Calculated properties

P21/c monoclinic phase of ZrO₂ with Sc dopants on 3.12% of cation sites and V co-dopants on 3.12%, zero external stress, random alloy modelled by one Zr₃₀ScVO₆₄ SQS by r2SCAN -> average low-frequency dielectric constant at constant strain 21.2, minimum principal value of the static relative permittivity tensor at fixed strain 17.0, intermediate principal static κ at fixed strain 22.0, largest principal low-frequency dielectric constant, clamped (fixed strain) 24.5
tetragonal (P42/nmc) HfO2 with Y on 6.25% of the cation sites and Ta on 6.25% of the cation sites, clamped to the polar phase's (001) plane at 0% biaxial strain, in its own lowest orientation, one quasi-random Hf28Y2Ta2O64 cell by PBEsol (remark: the same calculation in r2SCAN+rVV10 missed its lab check; the tetragonal cell is distorted, and is tetragonal only on average; linear only in small fields) -> average low-frequency dielectric constant at constant strain 39.7, static relative permittivity perpendicular to the film plane, strain held fixed, 4-fold axis lying in the plane 50.6, minimum principal value of the static relative permittivity tensor at fixed strain 20.6, intermediate principal static κ at fixed strain 44.3, largest principal low-frequency dielectric constant, clamped (fixed strain) 54.1
rutile TiO2, (001) film strained 50% of the way to the lattice of WO2, space group I-4, the ideal rutile cell's axes a ≤ b, single domain at 0 K and fixed strain by LDA (remark: the same calculation in r2SCAN+rVV10 missed its lab check; undoped rutile TiO2 comes out much too soft) -> orientationally averaged static dielectric constant 143, static out-of-plane permittivity 218, static relative permittivity along the a axis 106, b-axis static k value 106, static dielectric constant along c 218
germanium-doped tetragonal-phase Hf₀.₅Zr₀.₅O₂ (P42/nmc), doping level 6.25% of cation sites, in-plane lattice fixed to the polar phase's (111) plane at -1% biaxial strain, most stable orientation of this phase, one Hf₁₅Zr₁₅Ge₂O₆₄ special quasirandom structure by LDA (remark: the same calculation in r2SCAN+rVV10 missed its lab check; the tetragonal cell is distorted, and is tetragonal only on average) -> average low-frequency dielectric constant at constant strain 34.6, out-of-plane static permittivity at fixed strain, fourfold axis about 55° from the film normal 37.1, minimum principal value of the static relative permittivity tensor at fixed strain 19.4, intermediate principal static κ at fixed strain 38.3, largest principal low-frequency dielectric constant, clamped (fixed strain) 46.0
monoclinic (P21/c) Hf0.5Zr0.5O2 with uncompensated vacancies on 1.56% of the O sites, clamped to the polar phase's (001) plane at 0% biaxial strain, in its own lowest orientation, one quasi-random Hf16Zr16O63 cell by r²SCAN+rVV10 (remark: not checked against measurements) -> average low-frequency dielectric constant at constant strain 18.6, strain-clamped static relative permittivity normal to the film, longest cell axis out of plane and unique twofold axis in plane 15.4, direction-averaged optical permittivity 4.94, minimum principal value of the static relative permittivity tensor at fixed strain 15.0, intermediate principal static κ at fixed strain 19.8, largest principal low-frequency dielectric constant, clamped (fixed strain) 20.8
charge-compensated Sc-doped tetragonal ZrO₂ (P42/nmc) with Sc on 6.25% of cation sites and vacancies on 1.56% of O sites, zero external stress, random alloy modelled by one Zr₃₀Sc₂O₆₃ SQS by HSE06 (remark: the same calculation in r2SCAN+rVV10 missed its lab check) -> average low-frequency dielectric constant at constant strain 47.6, minimum principal value of the static relative permittivity tensor at fixed strain 19.5, intermediate principal static κ at fixed strain 60.2, largest principal low-frequency dielectric constant, clamped (fixed strain) 63.2
perovskite-type SrTiO₃/SrHfO₃ superlattice with (110) interfaces, 1 and 1 cation planes in turn, stress-free, space group P21, pseudocubic axes a ≤ b, single domain at 0 K and fixed strain by PBEsol (remark: the same calculation in r2SCAN+rVV10 missed its lab check; the cell is polar, so this may be a frozen ferroelectric's response; omits the quantum motion that keeps real SrTiO3 non-polar) -> orientationally averaged static dielectric constant 41.5, cross-plane static dielectric constant κ 55.9, static relative permittivity along the a axis 50.3, b-axis static k value 47.8, static dielectric constant along c 26.3
polar orthorhombic (Pca21) HfO2 with Ca on 3.12% of the cation sites and compensating vacancies on 1.56% of the O sites, (001) film at +1% biaxial strain, one quasi-random Hf31CaO63 cell by r²SCAN+rVV10 (remark: not checked against measurements) -> average low-frequency dielectric constant at constant strain 21.9, ε_⊥ (static, normal to the film plane, fixed strain) 22.6, direction-averaged optical permittivity 4.67, ε_11^S (static, a = long axis) 19.4, static dielectric constant along b at fixed strain 23.6, polar-axis (c) static dielectric constant, strain-clamped 22.6